First-principles data

We ran r2SCAN+rVV10 on tetragonal AgYTe$_2$(100) covered by cubic VH$_2$(110) (remark: this method failed a lab check: work of separation) and found that its work of separation is 0.861 J/m². When Si0.84375Ge0.15625/Si0.125Ge0.875 on Si(110) is calculated with HSE06 + spin-orbit coupling, the electron barrier from the first layer into the second is 0.0889 eV, the hole barrier from the first layer into the second is -0.754 eV, the computed first layer's gap is 0.993 eV and the computed second layer's gap is 0.328 eV. We ran r2SCAN with HSE06 band edges on ZrO$_2$ covered by Tc (remark: a learned potential made the glass; doubtful) and found that its hole barrier is 3.66 eV. We ran G0W0 from r2SCAN, before the exciton on Ca$_2$O$_8$Pb$_3$ (#166) and found that its computed band gap by G0W0, before the exciton is 2.52 eV.